Computed values

zircon-type yttrium arsenate (I4$_{1}$/amd)
functional: HSE
largest eigenvalue of the κ$_{l}$ tensor at 300 K (HSE06 + BTE): 16.75 W/mK

Cu$_{4}$Gd$_{4}$Cs$_{2}$S$_{9}$ (C2/m)
functional: r²SCAN
max. atomic moment: 6.96 Bohr magnetons
magnetization: 0.00 T
lowest energy among non-FM spin configurations, referenced to FM: -3 meV per magnetic atom

MgIn2GeN4 (I-42m)
functional: HSE
cell volume per atom: 13.5 A^3/atom

AlMgDy (P$\bar{6}$2m)
functional: r²SCAN
modulus of rigidity (G): 48 GPa
Young's modulus: 115 GPa